Q: What does DFT (LDA) give for the neutral nitrogen self-interstitial (N$_\text{i}$) in Zr$_{4}$CN$_{3}$ (C2/m) (32-atom supercell)?
A: The average DOS within approximately ±0.4 eV of the Fermi level is 0.254 states/eV per atom.